Computed values

formula & symmetry & theory & density of states within about 0.2 eV of the Fermi level [states/eV per atom] & spin polarisation near the Fermi level [%] & largest spin moment on one atom [μB] \\
\hline
MnFeNi6 & P4/mmm & TPSS & 0.661 & -39.57 & 3.282 \\